Computed values

* α-Pd₃Mg in No. 139: anisotropic Eliashberg theory in r2SCAN Tc within anisotropic Migdal-Eliashberg theory at the r2SCAN level 0.1 K
* BaZnSn3 in I4mm: anisotropic Eliashberg theory in r2SCAN Tc within anisotropic Migdal-Eliashberg theory at the r2SCAN level 1.2 K
* Al₃Pd₃Y₂Ca in No. 38: anisotropic Eliashberg theory in r2SCAN Tc within anisotropic Migdal-Eliashberg theory at the r2SCAN level 0.7 K
* In₂Pd₂Rh₄C in No. 123: anisotropic Eliashberg theory in r2SCAN Tc within anisotropic Migdal-Eliashberg theory at the r2SCAN level 0.4 K
* AlTaNi₂ in No. 225: anisotropic Eliashberg theory in r2SCAN Tc within anisotropic Migdal-Eliashberg theory at the r2SCAN level 4.3 K
* hcp Zr: anisotropic Eliashberg theory in r2SCAN Tc within anisotropic Migdal-Eliashberg theory at the r2SCAN level 1.4 K; vs experiment: superconducting temperature = 0.546 K (magnetic)
* Sn₄Ni₃ in No. 12: anisotropic Eliashberg theory in r2SCAN Tc within anisotropic Migdal-Eliashberg theory at the r2SCAN level 0.0 K
* Pd₄Y₃ in No. 148: anisotropic Eliashberg theory in r2SCAN Tc within anisotropic Migdal-Eliashberg theory at the r2SCAN level 0.0 K